DFT results

beta-Ga2O3, Sn–Li complex (Sn_Ga–Li_Ga), most favourable atomic arrangement for each defect charge; DFT-r2SCAN (remark: not checked against measurements); charge-state +1 relaxation volume, Fermi level pinned to the valence band edge 8.1 Å³; charge-state +1 relaxation volume, Fermi level pinned to the conduction band edge 15.3 Å³